Crystal & Symmetry & System & Method & Remark & Result \\
\hline
Al$_{2}$Au$_{8}$Zn & P$\bar{1}$, triclinic & - & hybrid DFT (HSE06) & doubtful: it includes the strain energy of another functional's geometry & formation energy -0.24 eV per atom \\
Ta4MoSe10 & Cm & neutral Ta vacancy (site 1 of 4), 45-atom cell & rVV10 & doubtful: it relaxed to a cell whose proportions differ from the given one's by over 8% & DOS near E$_{F}$ (about ±0.4 eV) 0.563 states/eV per atom \\
Bi$_{2}$Mg$_{2}$NaRb & P4mm, tetragonal & V$_\text{Na}$ (q = 0), 24-atom cell, from the pure elements & MACE-MPA-0 (machine-learned potential) & - & defect formation energy 0.88 eV \\
Pb$_{2}$SeTe & Pmmn, orthorhombic & F$_\text{i}$ (q = 0), 32-atom cell & DFT (LDA) & - & calculated HOMO-LUMO gap 0.000 eV \\
In$_{4}$S$_{3}$Sb$_{4}$Se & Cm, monoclinic & - & vdW-DF-C09 & - & calculated E$_{g}$ 0.85 eV \\
Mg2Mo3O8 & P63mc & - & DFT (PBEsol) & doubtful: a label or description may not fit the structure that was computed & DOS near E$_{F}$ (about ±0.4 eV) 0.076 states/eV per atom \\
(10$\bar{1}$0) InRuZr$_{6}$ surface & R$\bar{3}$, rhombohedral & 7.0 Å film & DFT (r2SCAN) & - & E$_{surf}$ 1.69 J/m2 \\
NiSn & - & thin (11$\bar{2}$0)-oriented layer, about 14 Å thick & r2SCAN-L & - & DOS near E$_{F}$ (about ±0.2 eV) 0.552 states/eV per atom \\
Cu$_{2}$Ga$_{2}$ScY & P$\bar{3}$m1, trigonal & In$_\text{Ga}$, 1 in 12 & hybrid DFT (HSE06) & - & DOS near E$_{F}$ (about ±0.4 eV) 0.368 states/eV per atom \\
CrNa$_{2}$O$_{4}$ & I$\bar{4}$2m, tetragonal & - & optPBE-vdW & - & calculated E$_{g}$^dir 3.100 eV \\
Ga8Al2N4As5P & Pm & - & SevenNet-l3i5 (machine-learned potential) & - & G$_{VRH}$ 27.30 GPa; Hill-averaged Young's modulus 73.81 GPa; maximum phonon frequency at Γ (simulation cell) 590.7 cm-1; energy of mixing ΔE$_{mix}$ (reference states: Ga$_{4}$AlN$_{2}$P$_{3}$ and Ga$_{4}$AlN$_{2}$As$_{3}$, both in space group R3m) 5.116 meV atom⁻¹; ν$_{VRH}$ 0.352; estimated Vickers hardness (empirical correlation) 4.123 GPa \\
TaCo4Ag & F-43m & Cu substituting for Ag, 1 in 4 & hybrid DFT (HSE06) & doubtful: the cells may be in different spin or electronic states, so their differences needn't come from the stated change & DOS near E$_{F}$ (about ±0.4 eV) 0.361 states/eV per atom; spin polarization near the Fermi level -18.02 %; net spin magnetization integrated over the cell 24.1 μB; largest single-site spin moment (m$_{max}$) 1.982 μB \\
Ge$_{13}$Sn & Imm2, orthorhombic & Sn$_\text{Ge}$ (q = 0) (site 6 of 7), 28-atom cell & DFT (PBEsol) & - & DOS near E$_{F}$ (about ±0.4 eV) 0.053 states/eV per atom \\
Mo$_{3}$Nb$_{5}$ & P4/mmm, tetragonal & C$_\text{i}$ (q = 0), 32-atom cell, Nb-rich & DFT (PBEsol) & - & defect formation energy 0.28 eV \\
AgPdSc$_{2}$ & Fm$\bar{3}$m, cubic & V$_\text{Pd}$ (q = 0), 32-atom cell, from the pure elements & DFT (r2SCAN) & - & defect formation energy 2.60 eV \\
Hf$_{2}$PdPt$_{9}$ & P4/mmm, tetragonal & Pd$_\text{Hf}$ (q = 0), 24-atom cell & DFT (r2SCAN) & - & average outward displacement of the defect's nearest neighbors 0.002 Å; maximum host-atom displacement Δr$_{max}$ 0.078 Å \\